{"compound": "hydrogen-terminated silicon (111) surface (one H per topmost atom) after replacing 7.8 hydrogen atoms per square nanometer with iodine", "system": "recoil ejection of I from the surface, kick along the outward normal to the I atom, which has 1 I-Si bond to the surface and is outermost, 1.15 nm² cell at 0 K", "method": "r2SCAN", "length of its I-Si bond to the surface (before the kick) [Å]": 2.45, "Bader charge of the kicked I (before the kick) [e]": -0.49}